crystal	space group	method	remark	result
C$_6$H$_2$Al$_2$Cl$_2$O$_4$	P$\bar{1}$	DFT (LDA)	-	computed smallest direct gap 2.160 eV
nickel diselenide	Pa$\bar{3}$	BLYP	-	density of states within about 0.4 eV of the Fermi level 0.618 states/eV per atom
CaIn$_2$Sb	P4/mmm	rev-vdW-DF2	doubtful	mean Fermi velocity 7.376 10⁵ m/s
Ca$_2$Co$_2$SiN	Immm	MACE-MPA-0 (machine-learned potential)	-	volume 16.3 Å³/atom